Simulation summary

Formula; Symmetry; System; Functional; Remark; WF [eV]; lab value
Hf2TiCN2; P3m1, #156; (11-20) face, film 9.5 angstroms in thickness; r²SCAN; -; 3.24; -
intermetallic Ni2ZnGa; -; (110) slab, thickness of about 8 Å, with substitution of the outermost Ga by Pb; LDA; -; 4.32; -
fcc ruthenium; -; (110) face, film 5.3 angstroms in thickness; GGA-PBE; -; 4.64; Ru (hexagonal close packed, P63/mmc): work function = 4.71 eV
MnP-type NiSi; Pnma; (100) surface, 10.3 Å film; GGA-PBEsol; -; 4.91; NiSi (Pnma): work function = 4.82 eV
intermetallic MnCoAl2; P4/mmm, #123; (110) face, film 5.9 angstroms in thickness; GGA-PBE; -; 4.51; -
intermetallic VPt3; Pm-3m, #221; (111) face, film 9.0 angstroms in thickness; GGA-PBE; -; 5.22; -
tantalum tin selenide TaSnSe4; P2/m, #10; free-standing 2D crystal, 1L; PBE+D3(BJ); -; 5.26; -
ZrTi3Te4P2; -; free-standing 2D crystal; GGA-PBEsol; -; 5.01; -
manganese titanium selenide MnTiSe3; R3m, #160; free-standing 2D crystal, 2-layer-thick film; rev-vdW-DF2; "not the ground state; doubtful"; 5.17; -
WIrO4; Cmmm; (010) surface, 6.8 Å film; WC; -; 5.74; -
GST124; R-3m, #166; (10-11) face, film 3.7 angstroms in thickness; PW91; -; 4.84; -
platinum nickel germanide PtNiGe; Pmmn, #59; (100) face, film 9.8 angstroms in thickness; GGA-PBE; -; 4.74; -
Ti2ZrCN2; P3m1; (11-20) surface, 7.7 Å film; r²SCAN; -; 3.01; -
intermetallic CoAg; R-3m, #166; (11-20) face, film 4.0 angstroms in thickness; GGA-PBE; -; 4.08; -
intermetallic RuNi3; Pmmn, #59; (100) face, film 8.2 angstroms in thickness; LDA; -; 5.49; -
intermetallic BaAu2; P6/mmm, #191; (11-20) face, film 9.6 angstroms in thickness; GGA-PBEsol; -; 3.22; -